* amorphous organosilicate dielectric (SiCOH) averaging 0.67 methyl groups per silicon atom (simulated as Si27C18O45H54), reaction Si-O + CH3OH → Si-OCH3 + H-O of one molecule with one Si-O bond, at one 1.63 Å bond picked for a low transition state and for a low product, with the attacked Si bonded to 4 O, and the leaving O to 2 Si at an angle of 126° to the bond, with the molecule beside it, before it reacts: r²SCAN+rVV10 (remark: the glass is a bond-switching model) partial charge of the attacked silicon from Bader analysis 3.26 e, Bader charge q(O) of the leaving atom -1.64 e, AIM charge on the oxygen atom from the reactant molecule -1.17 e, q_Bader(transferred H) 0.61 e
* hydrogenated amorphous SiCN with 39 atomic percent hydrogen (simulated as Si36N22C28H54), reaction Si-C + CH3OH → Si-OCH3 + H-C of one molecule with one Si-C bond, at one 1.92 Å bond picked for a low transition state, with the attacked Si bonded to 2 N and 2 C, and the leaving C to 1 H and 3 Si at angles of 93°, 102° and 146° to the bond, at the transition state: r²SCAN+rVV10 (remark: the glass is a bond-switching model) partial charge of the attacked silicon from Bader analysis 2.90 e, Bader charge q(C) of the leaving atom -1.99 e, AIM charge on the oxygen atom from the reactant molecule -1.31 e, q_Bader(transferred H) 0.56 e
* amorphous SiC:H dielectric whose H atomic fraction is 42% (represented by Si40C44H60), reaction Si-CH3 + HCl → Si-Cl + CH4 of one molecule with one Si-CH3 bond, at one 1.89 Å bond picked for a low product, with the attacked Si bonded to 4 C, and the leaving C to 3 H and 1 Si at angles of 104°, 109° and 122° to the bond, with the molecule beside it, before it reacts: r²SCAN+rVV10 (remark: the glass is a bond-switching model) partial charge of the attacked silicon from Bader analysis 2.78 e, Bader charge q(C) of the leaving atom -0.71 e, AIM charge on the chlorine atom from the reactant molecule -0.37 e, q_Bader(transferred H) 0.33 e